rev-vdW-DF2//r2SCAN+rVV10 predicts that the etch step (*Si)2(*SiCl)SnCl + Cl2(g) → (*Si)(*SiCl)SnCl2 + *SiCl (Cl2 breaking the Sn-Si back bond; Sn in place of the reacting Si atom) on Si(100)-(2×1), with one Cl on each dimer atom (1.18 nm² cell) (remark: not checked against measurements) has an E_ads = E(surface + reactant) − E(surface) − E(reactant) of -0.21 eV and a product energy relative to the separated reactants of -1.53 eV.
HSE06-D3(BJ)//r2SCAN+rVV10 predicts that the reaction GeH4(g) + Cl* → H* + GeH3Cl(g) (exchange with a surface group; the two bonds swap partners) at a surface Ge atom next to Si on Si(001) surface with a 2×1 surface unit cell and Cl termination (2.36 nm² surface cell) (remark: not checked against measurements) has an adsorption energy before reaction, E(adsorbed) − E(separated) of -0.19 eV, an E_rxn (separated products vs. separated reactants) of 0.04 eV, a ΔE_rxn from the separated reactants to the adsorbed products, prior to desorption of -0.02 eV and an energy needed to release the adsorbed product into the gas phase of 0.07 eV.
RPBE//r2SCAN+rVV10 predicts that the reaction O-H* + SiHCl3 → O-SiCl3* + H2 (first ligand exchange) on amorphous SiO2 surface with 4.1 OH groups per square nanometer (1.45 nm² supercell) (remark: not checked against measurements; one patch of a glass that a learned potential made) has an E(pre-reaction complex) − E(surface) − E(gas-phase reactant) of 0.24 eV, an energy of reaction ΔEr (reactants and products both separated) of -0.51 eV, a ΔE_rxn (separated reactants → separated products, best site found) of -0.61 eV, an energy of the adsorbed products relative to the separated reactants, prior to desorption of -0.48 eV and an energy change on desorption of the product molecule (adsorbed → gas) of -0.03 eV.